Calculated properties

Compound & Space group & Case & Theory & Work function [eV] \\
\hline
Pd$_5$Sn$_2$ & Ibam, No. 72 & (110) facet, thickness t = 11.5 Å & HSE06 & 4.62 \\
Ti2GeN & R-3m & (11-20) surface, 4.5 Å film & PBEsol & 3.26 \\